{"compound": "beta-Si3N4", "space_group": "P63/m", "system": "C substituting for N (site 2 of 2), 12.5% C", "method": "DFT-LDA", "remark": "doubtful", "total spin magnetic moment of the cell [μ_B]": 0.111, "largest on-site spin moment [μ_B]": 0.082}
{"compound": "spinel ZnGa2O4", "space_group": "Fd-3m", "system": "neutral Zn vacancy, 28-atom cell", "method": "WC", "total spin magnetic moment of the cell [μ_B]": 2, "largest on-site spin moment [μ_B]": 0.475}
{"compound": "Mg2CdSnO4", "space_group": "Pm, monoclinic", "system": "point defect Ag_Mg (site 1 of 2), 1 out of 8", "method": "vdW-DF-cx", "remark": "doubtful", "total spin magnetic moment of the cell [μ_B]": 0.424, "largest on-site spin moment [μ_B]": 0.055}
{"compound": "ordered CdCl1.5Br0.5", "space_group": "P3m1, trigonal", "system": "point defect S_Br, 1 out of 4", "method": "PBEsol+D3(BJ)", "total spin magnetic moment of the cell [μ_B]": 1, "largest on-site spin moment [μ_B]": 0.562}
{"compound": "FeAs2", "space_group": "Pnnm", "system": "Mn substituting for Fe, 1 in 8", "method": "DFT (PBEsol)", "total spin magnetic moment of the cell [μ_B]": 1, "largest on-site spin moment [μ_B]": 1.084}
{"compound": "wurtzite CdS", "space_group": "P63mc", "system": "Bi substituting for S, 1 in 18", "method": "DFT (PBEsol)", "total spin magnetic moment of the cell [μ_B]": 1, "largest on-site spin moment [μ_B]": 0.186}
{"compound": "V2SiN2S2", "space_group": "P-6m2, hexagonal", "system": "point defect O_N (3-fold site), 1 in every 8, with -2.4% equibiaxial strain parallel to (0001) in the ordered crystal's frame", "method": "r²SCAN0", "remark": "doubtful", "total spin magnetic moment of the cell [μ_B]": 0.000, "largest on-site spin moment [μ_B]": 0.000}
{"compound": "K2MgZnF6", "space_group": "Fm-3m", "system": "neutral K vacancy, 30-atom cell", "method": "DFT (PBE)", "remark": "doubtful", "total spin magnetic moment of the cell [μ_B]": 1, "largest on-site spin moment [μ_B]": 0.096}
{"compound": "scheelite-type lutetium orthovanadate", "space_group": "I4_1/a, tetragonal", "system": "point defect Vac_V[0], calculated in a cell of 24 atoms", "method": "AM05", "total spin magnetic moment of the cell [μ_B]": 5, "largest on-site spin moment [μ_B]": 0.897}
{"compound": "MgCd2Zn3O6", "space_group": "P3m1", "system": "Ag substituting for Zn (site 2 of 3), 1 in 9", "method": "DFT-LDA", "remark": "doubtful: the moment doesn't fit the electron count, so bands are partly filled on this k-mesh", "total spin magnetic moment of the cell [μ_B]": 0.745, "largest on-site spin moment [μ_B]": 0.203}
{"compound": "rock-salt PbSe", "space_group": "Fm-3m", "system": "neutral Se vacancy, 32-atom cell", "method": "AM05", "remark": "doubtful: the moment doesn't fit the electron count, so bands are partly filled on this k-mesh", "total spin magnetic moment of the cell [μ_B]": 0.750, "largest on-site spin moment [μ_B]": 0.042}
{"compound": "antifluorite lithium sulphide", "space_group": "Fm-3m, cubic", "system": "point defect Cl_S, 12.5% Cl-doped", "method": "HSE06 hybrid DFT", "remark": "doubtful", "total spin magnetic moment of the cell [μ_B]": 0.000, "largest on-site spin moment [μ_B]": 0.000}